At the DFT-r2SCAN level, a (110)-oriented film of RbScO2 (about 10 Å thick (on the ordered crystal's own axes), with Na for the outermost Rb) shows an IP of 5.04 eV.
According to HSEsol, a (110)-oriented film of SrTcO3 (about 10 Å thick (on the ordered crystal's own axes), with Se for the outermost O) has an IP of 4.93 eV.
At the r2SCAN+D3(BJ) level, the (11-20) face of RbZnP (P-6m2) (8.1 Å film) shows an IP of 3.50 eV.
At the DFT (LDA) level, the (100) face of Hg3STe2 (Imm2) (4.5 Å film) shows an IP of 5.29 eV.
At the DFT-HSE06 level, the (11-20) face of CaAg2S2 (P-3m1) (8.3 Å film) shows an IP of 5.21 eV.
At the DFT-PBEsol level, the (11-20) face of ordered PbS0.25Se0.5Te0.25 (R3m) (4.3 Å film) shows an IP of 4.83 eV.
At the rMS-RPBEl level, the (100) surface of Rb2GeClBr3 (Immm) (12.9 Å film) shows an IP of 4.61 eV.
According to DFT-r2SCAN, the (010) face of PbCdOCl2 (P21/c) (12.0 Å film) has an IP of 7.21 eV.
At the DFT-r2SCAN level, the (001) surface of monoclinic AlNbO4 (C2/m) (12.3 Å film) shows an IP of 7.15 eV.
According to DFT-HSE06, the (100) surface of CsCdAs (P4/nmm) (9.2 Å film) has an IP of 3.10 eV.
According to DFT-PBEsol, the (11-20) face of strontium metatantalate (P-31m) (10.6 Å film) has an IP of 7.68 eV.
According to HISS, the (100) face of ordered Cd0.2Hg0.4Zn0.4Se (Imm2) (4.2 Å film) has an IP of 6.09 eV.
At the HSE12 level, the (100) face of GaBiO4 (Cmmm) (9.9 Å film) shows an IP of 7.96 eV.
According to rVV10, a 2D slab of ZrSn3S7Se (Pm) (1 layer) has an IP of 6.26 eV.
According to DFT-HSE06, the (001) surface of BeTl2GeTe4 (I-42m) (16.4 Å film) has an IP of 5.11 eV.
At the HISS level, the (100) face of B2NP (P-4m2) (13.0 Å film) shows an IP of 5.76 eV.
At the HISS level, the (001) surface of KAs (P212121) (5.8 Å film) shows an IP of 2.39 eV.
According to BEEF-vdW, the (10-10) face of indium(I) sulfide (P31m) (17.1 Å film) has an IP of 4.36 eV.
According to DFT (LDA), the (001) face of lead(IV) oxide (Pnma) (11.3 Å film) has an IP of 7.91 eV.
According to DFT-r2SCAN, the (001) face of Ra2GeO4 (I4/mmm) (6.7 Å film) has an IP of 2.81 eV.
At the DFT-HSE06 level, the (100) surface of ScGeTaO6 (P42nm) (9.3 Å film) shows an IP of 8.89 eV.
At the TM level, the (010) face of PbSnSSe (P21/m) (4.2 Å film) shows an IP of 4.79 eV.
According to HSE12s+SOC, the (010) surface of Ba6PtS5 (C2/m) (13.4 Å film) has an IP of 4.54 eV.
According to r2SCAN+rVV10, the (10-11) face of Zr2N2Se (P63/mmc) (12.2 Å film) has an IP of 5.78 eV.